DFT results

r2SCAN run on Ca2Ag (Pnma), (110) surface, 3.5 Å film finished: theoretical E_gap = 0.00 eV
HSE06 run on trigonal Al3InAs2Sb2 (P3m1) finished: theoretical E_gap = 0.41 eV